Calculated properties

Crystal  Symmetry  Case  Theory  Result
Cr1 Pd6 Pt1  P4/mmm  -  HSE03  V/N 15 Å3/atom
Ag1 La1 O3  Pm3̄m  -  vdW-DF-cx  E_f -1.7 eV per atom
Cs2 F2 I4 Mn1  I4/mmm  -  GGA-PBEsol  V/N 37 Å3/atom
Ba2 Nb5 O9  P4/mmm  +3% biaxial strain in the (001) plane  WC  calculated Eg 0.0 eV